Cr$_2$AlGaS$_6$ in Cm, no. 8 / rVV10 / net magnetic moment 0.60 μB per atom
Mg$_4$HfAg in P4/mmm, no. 123 / PBEsol / lowest optical phonon at the zone centre (negative if imaginary) 60.49 cm⁻¹
TiSi$_3$C$_4$ in P3m1, no. 156, +2.4% uniaxial deformation along [1$\bar{1}$00], cell otherwise fixed / PET-OMat-S (machine-learned potential) / energy relative to the unstrained cell 7.850 meV/atom / uniaxial stress, positive in tension 9.124 GPa
CsRbGeBr$_4$ in I4mm, no. 107 / rMGGAC / hole mass (harmonic mean over directions) 0.193 m_e
Sr$_3$Ga$_3$Ge$_2$SbO$_{14}$ in P321, no. 150, (0001) in-plane biaxial strain of -1.5% / PBEsol / volume 13.2 Å³ per atom
LiYPdSi in F$\bar{4}$3m, no. 216 / MS2 / formation energy -0.64 eV per atom
CrAu$_8$ in I4/mmm, no. 139 / AM05 (remark: doubtful: it includes the strain energy of another functional's geometry) / formation energy 0.05 eV per atom
BaPb$_2$O$_3$ in C2/c, no. 15 / LDA / calculated band gap 1.76 eV
WMoSn in I4/mmm, no. 139, (001) in-plane biaxial strain of -1% / PBEsol / lowest optical phonon at the zone centre (negative if imaginary) 64.00 cm⁻¹
Na2HOBr in P21/m / r2SCAN / density 2.860 g/cm³ / mean distance to the nearest neighbour 1.867 Å / lattice constant a 6.224 Å / lattice constant b 3.746 Å / lattice constant c 7.467 Å / β of the conventional cell 107.6 °
Bi$_3$AsO$_4$F$_4$ in P1, no. 1 / r2SCAN+D3(BJ) / volume 16.9 Å³ per atom
LaRhSi$_2$ in R$\bar{3}$m, no. 166 / PBEsol / bulk modulus 126 GPa